Compound, Space group, Method, Remark, Hole eff. mass (directional harmonic avg.) [m_0]
Ag2PbSe2O8, R-3m, r2SCAN-L, doubtful, 3.735